Compound & System & Theory & Remark & Result \\
\hline
bare TiN(100) & reaction Ru(tmm)(CO)3 → Ru(tmm)(CO)2* + CO* (Ru(tmm)(CO)3 = tricarbonyl(trimethylenemethane)ruthenium) at a full inhibitor layer of acetone (bound by acetone → C3H5O* + ½ H2; 3.4 per nm²), 1.78 nm² cell, gas at 10 Pa & transition-state theory on r2SCAN+rVV10 & not checked against measurements; from a constrained structure, not a true saddle; its electronic state is in doubt; with estimated vibrations & Arrhenius activation energy for reaction from the adsorbed state (250 °C) 1.55 eV; base-10 logarithm of the Arrhenius A factor for reaction from the adsorbed precursor state in s⁻¹ at 250 °C 13.1; log10 k$_{fwd}$ (k$_{fwd}$ in s⁻¹, adsorbed reactant) at 250 °C -1.8; log10 of the one-way (forward) rate per site in s⁻¹ at 250 °C, with no reverse reaction -11.2 \\
amorphous HfO$_{2}$ with 6.7×10¹⁴ OH/cm² & reaction SiMe2(C2H4CF3)(NMe2) → SiMe2(C2H4CF3)* + NMe2* (SiMe2(C2H4CF3)(NMe2) = (dimethylamino)dimethyl(3,3,3-trifluoropropyl)silane), 1.19 nm² supercell, gas pressure 10 Pa & transition-state theory on rev-vdW-DF2//r2SCAN+rVV10 & this method missed its lab check on sticking probabilities; one patch of a glass that a learned potential made; other bonds change too; the saddle covers only part of the step; with estimated vibrations & log10 k$_{fwd}$ (k$_{fwd}$ in s⁻¹, adsorbed reactant) at 250 °C 3.3 \\
bare W(110) & HfCl4 adsorbed on a full inhibitor layer of pinacolborane (bound by HBpin → BC6H12O2* + ½ H2; 2.7 per nm²), less one molecule per cell,, 1.48 nm² cell & transition-state theory on optB88-vdW//r2SCAN+rVV10 & not checked against measurements; the inhibitors move aside, over an unknown barrier; with estimated vibrations & molecular desorption activation energy from the local Arrhenius slope at 250 °C 2.74 eV; lg(k$_{des}$/s⁻¹), molecular desorption, T = 150 °C -14.3; lg(k$_{des}$/s⁻¹), molecular desorption, T = 250 °C -8.1; lg(k$_{des}$/s⁻¹), molecular desorption, T = 350 °C -3.9 \\
bare Cu(110) & reaction [C5H14NSi]* + HfCl4 → Cl* + [C5H14NSi]HfCl3* at a full inhibitor layer of (dimethylamino)trimethylsilane (bound by SiMe3(NMe2) → SiC5H14N* + ½ H2; 1.9 per nm²), 1.08 nm² cell & r2SCAN+rVV10 & not checked against measurements & energy of the adsorbed products relative to the separated reactants -1.06 eV \\